DFT results

hybrid DFT (HSE06) predicts that V_N near the interfaces of Si3N4 on polar-terminated Al0.25Ga0.75N (Al0.25Ga0.75N(000-1)/a-Si3N4, N face, interface 2, 3.7 Å into a-Si3N4, site coordinated by 3 Si) (remark: one site in one model; shallow levels aren't counted; includes a wider rearrangement of the stack; the carrier is trapped on other atoms nearby; the defect moves or rebonds away from this site) has a stable charge with the Fermi level at the VBM of Al0.25Ga0.75N of 3 e and a stable charge with the Fermi level at the CBM of Al0.25Ga0.75N of -1 e.